DFT results

r²SCAN+SOC run on FeN (iron mononitride) in I4/mmm, #139 finished: density of electronic states g(E) within roughly 0.4 eV on either side of the Fermi level = 0.822 states/eV per atom, largest local magnetic moment (spin contribution) = 2.793 μB, largest absolute orbital contribution to an atom's magnetic moment = 0.043 μB
PBEsol run on Rb2TeCl4Br2 in I4/mmm, #139 finished: lowest optical-branch frequency at the BZ center (negative for an imaginary mode) = -30.40 cm-1, average ε∞ = 3.697, direction-averaged n(0) = 1.923, birefringence Δn (ne − no) = 0.118